Calculated properties

## intrinsic fault in the (111) stacking of a random fcc Cu0.917Pt0.083 alloy, without segregation
RPBE on r2SCAN geometries results
remark: the same calculation in r2SCAN missed its lab check
fault energy per unit area: 52.6 mJ/m²

## AlN (P63mc), inversion domain boundary of the type IDB* on (10-10), with 2×10²⁰ free holes per cm³
PBEsol on r2SCAN geometries results
remark: not checked against measurements
planar fault energy: 249 mJ/m²